First-principles data

* Mo5CuAl2 (space group P-4m2): r2SCAN-L average DOS within approximately ±0.2 eV of the Fermi level 0.619 states/eV per atom
* Ba<sub>2</sub>Au<sub>2</sub>Sn (space group Immm, orthorhombic), +3% biaxial strain in the (100) plane: mBEEF average DOS within approximately ±0.2 eV of the Fermi level 0.314 states/eV per atom
* B33 HfNi (space group Cmcm, orthorhombic): DFT-PBEsol V/N 15.6 A^3/atom
* HfMoS<sub>4</sub> (space group R3m, rhombohedral): optB88-vdW formation enthalpy -1.30 eV atom⁻¹